At the r2SCAN+rVV10 level, alpha-KNO3 shows a formation energy per atom of -1.11 eV per atom. In the lab, it shows a formation enthalpy of -494.5 kJ/mol (niter, 298 K).

At the r2SCAN+U level, NiZrCl6 [R-3, No. 148] shows a formation energy per atom of -1.63 eV per atom.

At the DFT-PBE level, LaCuOSe [P4/nmm, No. 129] shows a formation energy per atom of -2.00 eV per atom.

At the DFT-r2SCAN level, LiNi2H3 [C2/c] shows a formation energy per atom of -0.18 eV per atom.

According to r2SCAN+rVV10, La3BiO4Cl4 [Amm2, No. 38] has a formation energy per atom of -3.07 eV per atom.

At the r2SCAN+rVV10 level, Cs2KInBr6 [Fm-3m, No. 225] shows a formation energy per atom of -1.66 eV per atom.

At the DFT-r2SCAN level, Fe6NiInH2 [Fm-3m, No. 225] shows a formation energy per atom of 0.10 eV per atom.

According to DFT-PBEsol, LiAgS [P42/ncm] has a formation energy per atom of -0.70 eV per atom.

At the DFT-r2SCAN level, NaBPO4F [P21, No. 4] shows a formation energy per atom of -2.59 eV per atom.

At the DFT-r2SCAN level, Hf3Ta2N4 [R-3m] (no spin) shows a formation energy per atom of -1.54 eV per atom.

According to r2SCAN+U, Cs2ZnMnF6 [P4/mmm, No. 123] has a formation energy per atom of -2.89 eV per atom.

At the r2SCAN+U+rVV10 level, CsNiWCl6 [Pmma, No. 51] shows a formation energy per atom of -1.30 eV per atom.